Simulation summary

With r2SCAN+rVV10, we obtain for the reaction Mg-O-H* + AlMe3 → Mg-O-AlMe2* + CH4 (next cycle's ligand exchange; following O-H* + MgCp2 → O-Mg(C5H5)* + CpH and then O-Mg(C5H5)* + H2O → O-Mg(OH)* + CpH; the grafted Mg is bonded to two O and one OH of the surface) on (101) face of α-cristobalite (SiO2) bearing 4.9 single silanols (≡Si–OH) per square nanometre (A_cell = 1.63 nm²) (remark: the reference surface relaxed to a lower form; the starting fragment isn't quite the equation's; the surface rearranged as it relaxed) an Al–O interatomic distance for the new bond in the product structure of 1.68 Å.